Calculated properties

At the HISS level, N at an interstitial site (N_i) in monoclinic hafnium oxide (space group P21/c) (total spin moment of 0 μB in the +1 charge state and 1 μB in the 0 charge state, with a metastable structure in the +1 charge state) (remark: a lower electronic state was found; one vibration describes it poorly; the host also self-traps holes; such barriers missed their lab check, and real ones can be far lower) shows a classical h⁺ capture barrier (CCD curve crossing, q_initial = 0) of 0.12 eV.

At the HISS level, Mg on Si's site next to a vacancy of N in β-Si3N4 (space group P63/m) (on the N site with 3 Si neighbours at a mean 1.73 Å, net spin 0 μB at charge +1 and 1 μB at charge 0) (remark: one charge is never the lowest (negative U); from an extrapolated curve; such barriers missed their lab check, and real ones can be far lower) shows a classical electron capture barrier at charge +1 from the configuration coordinate diagram of 0.72 eV.

According to r2SCAN meta-GGA, a vacancy–vacancy defect pair (V_C–V_C) in 4H-silicon carbide (first defect on the hexagonal (h) and second on the cubic (k) C site, net magnetic moment 1 μB when the charge is +3 and 0 μB when it is +2) (remark: the pair isn't bound at some charges; one vibration describes it poorly; such barriers missed their lab check, and real ones can be far lower) has a classical h⁺ capture barrier (CCD curve crossing, q_initial = +2) of 0.14 eV and a Marcus barrier for valence-band hole capture by the +2 charge state of 0.09 eV.

According to HSE06 hybrid DFT, a Mg-for-Hf substitution (Mg_Hf) in monoclinic HZO (HfZrO4) (space group Pc) (total spin moment of 1 μB in the +1 charge state and 0 μB in the 0 charge state, with a metastable structure in the 0 charge state) (remark: the same atoms are lower as another defect; such barriers missed their lab check, and real ones can be far lower) has a classical electron capture barrier at charge +1 from the configuration coordinate diagram of 1.94 eV.

At the r2SCAN meta-GGA level, interstitial N in InGaZnO4 (space group P2/m) (with its cations ordered, net spin 1 μB at charge +2 and 2 μB at charge +1, in a metastable form at charge +2) (remark: one charge is never the lowest (negative U); one charge would lose its carrier to a band; from an extrapolated curve; such barriers missed their lab check, and real ones can be far lower) shows a classical electron capture barrier at charge +2 from the configuration coordinate diagram of 0.01 eV, a Marcus activation energy for electron capture by the defect in charge state +2 of 0.03 eV, a classical h⁺ capture barrier (CCD curve crossing, q_initial = +1) of 0.50 eV and a Marcus barrier for valence-band hole capture by the +1 charge state of 0.43 eV.

According to r2SCAN meta-GGA, a S-for-O substitution (S_O) in alpha-alumina (space group R-3c) (total magnetic moment 1 μB for q = +5 and 0 μB for q = +4) (remark: it has rearranged away from the named sites; an unsure charge correction; such barriers missed their lab check, and real ones can be far lower) has a classical h⁺ capture barrier (CCD curve crossing, q_initial = +4) of 0.22 eV and a Marcus barrier for valence-band hole capture by the +4 charge state of 0.20 eV.

At the DD-r²SCAN level, a vacancy–vacancy defect pair (V_O–V_O) in monoclinic gallium oxide (3-fold Ga-coordinated O site (mean distance 1.87 Å) and 3-fold Ga-coordinated O site (mean distance 1.87 Å), total magnetic moment 1 μB for q = +1 and 0 μB for q = 0, metastable configuration for q = +1) (remark: one charge is never the lowest (negative U); the host also self-traps holes; from an extrapolated curve; such barriers missed their lab check, and real ones can be far lower) shows a classical h⁺ capture barrier (CCD curve crossing, q_initial = 0) of 0.46 eV.

At the DD-r²SCAN level, Cr on Si's site in alpha-quartz SiO2 (space group P3221) (net spin 3 μB at charge -1 and 4 μB at charge -2, in a metastable form at charge -2) (remark: such barriers missed their lab check, and real ones can be far lower) shows a classical electron capture barrier at charge -1 from the configuration coordinate diagram of 0.00 eV and a Marcus activation energy for electron capture by the defect in charge state -1 of 0.00 eV.